Simulation summary

bilayer of GaSe-type GaInS2 (S-In-Ga-S from the bottom) on SnSe2 midway between AbC AbbA and AbC BccB stacking, stacking listed bottom to top, anions in uppercase, layers strained to a common in-plane lattice constant
functional: optB86b-vdW
remark: not checked against measurements; sensitive to the choice of valence shells
energy relative to AbC AbbA stacking: 18.90 meV per unit cell
interlayer spacing between the facing atomic planes: 3.141 Å